First-principles data

1. amorphous InGaZnO4 of low density (4.75 g/cm³), 24 Ga atoms, defect-free, quenched sample 3: HSE06 on r2SCAN geometries (remark: such values missed their lab check; a learned potential made the glass) average magnitude of the ⁷¹Ga quadrupole coupling constant C_Q over all Ga atoms 16.9 MHz, site-averaged magnitude of the ⁷¹Ga NMR quadrupolar coupling C_Q (23 sites with 4 O in the first coordination shell) 17.0 MHz